Calculated properties

When the Co-P complex formed by replacing two Cu atoms with one Co and one P in cubic copper (Cu) [Fm-3m, no. 225] (cell with 108 lattice sites, actual separation 4.38 Å, nominal site separation 4.37 Å, 2 mutual host neighbours) is calculated with r²SCAN, the minimum P-Cu distance is 2.51 angstrom and the displacement of P from the ideal lattice site is 0.01 angstrom.